DFT results

| crystal | system | theory | remark | initial-state O 1s binding-energy shift (relative to its element's mean in the defect-free film) [eV] | initial-state O 1s binding-energy shift (relative to the same atom without the defect) [eV] |
|---|---|---|---|---|---|
| amorphous InGaZnO4 of low density (4.75 g/cm³) | O atom (bonded to 2 In and 1 Ga; 3.88 Å from the defect) at an O vacancy holding one H (charge +1; as H on metal; the missing O was bonded to 2 In and 1 Ga; nearest metals Ga at 1.9 Å, In at 2.4 Å, In at 2.9 Å, Zn at 3.3 Å and Zn at 4.0 Å) | r2SCAN meta-GGA | not checked against measurements; a learned potential made the glass; without the cell's charged background, about 0.2 eV higher per unit of positive charge; with the core hole its sign may differ | 0.14 | 0.12 |